First-principles data

Compound; System; Method; Remark; Result
free-standing (101) slab of tetragonal (P42/nmc) Hf0.5Zr0.5O2 with 6 cation layers; indexed on a 3.6 × 3.6 × 5.2 Å cell, Hf and Zr in alternate planes, bare, doped with 1 Ta for Hf and 1 N for O per 45 Å² cell, dopants in the middle layers; r²SCAN+rVV10; "not checked against measurements; the doped film is only metastable"; "mean change on doping in the bond vectors of cation layer 1, counted from the surface, mean of both faces 0.14 Å; mean change on doping in the bond vectors of cation layer 2, counted from the surface, mean of both faces 0.11 Å; mean change on doping in the bond vectors of cation layer 3, counted from the surface, mean of both faces 0.10 Å"
unsupported (110) slab of rutile GeO2 (space group P42/mnm) containing 6 cation layers; 2×1, bare, 1 Hf for Ge per cell (36 Å²), dopants in the middle layers of the film; r²SCAN+rVV10; not checked against measurements; "mean change on doping in the bond vectors of cation layer 1, counted from the surface, mean of both faces 0.01 Å; mean change on doping in the bond vectors of cation layer 2, counted from the surface, mean of both faces 0.01 Å; mean change on doping in the bond vectors of cation layer 3, counted from the surface, mean of both faces 0.06 Å"
free-standing (-111) slab of monoclinic (P21/c) ZrO2 with 6 cation layers; 2 Zr of the second cation layer replaced by Gd, with 1 O vacancy, per 44 Å² cell, no adsorbates; r²SCAN+rVV10; "not checked against measurements; includes a move of the O vacancy to the surface"; "dopant-induced mean bond-vector change of cation layer 1 (layers counted from the face near the dopants) 0.81 Å; dopant-induced mean bond-vector change of cation layer 2 (layers counted from the face near the dopants) 0.50 Å; dopant-induced mean bond-vector change of cation layer 3 (layers counted from the face near the dopants) 0.25 Å; dopant-induced mean bond-vector change of cation layer 4 (layers counted from the face near the dopants) 0.13 Å; dopant-induced mean bond-vector change of cation layer 5 (layers counted from the face near the dopants) 0.07 Å; dopant-induced mean bond-vector change of cation layer 6 (layers counted from the face near the dopants) 0.05 Å"
free-standing Hf0.5Zr0.5O2 slab (parent phase: polar orthorhombic Pca21, orientation: (100), cation layers: 6); polarization along c, layer-ordered Hf/Zr, 1×2 surface cell, clean faces, 2 Y on Hf sites and 1 O vacancy per 51 Å², dopants in the second cation layer on the side whose vacuum level was lower in the undoped film; r²SCAN+rVV10; "not checked against measurements; the doped film is only metastable"; "average change in bond vectors upon doping, cation layer 1 counted from the side whose vacuum level is higher before doping 0.01 Å; average change in bond vectors upon doping, cation layer 2 counted from the side whose vacuum level is higher before doping 0.01 Å; average change in bond vectors upon doping, cation layer 3 counted from the side whose vacuum level is higher before doping 0.03 Å; average change in bond vectors upon doping, cation layer 4 counted from the side whose vacuum level is higher before doping 0.11 Å; average change in bond vectors upon doping, cation layer 5 counted from the side whose vacuum level is higher before doping 0.34 Å; average change in bond vectors upon doping, cation layer 6 counted from the side whose vacuum level is higher before doping 0.43 Å"